{"compound": "LiLaMgIn", "space_group": "F-43m", "method": "DFT-r2SCAN", "mass density [g cm⁻³]": 4.97, "cohesive energy E_c [eV per atom]": 2.77, "electronic DOS g(E_F) [per eV per atom]": 0.36}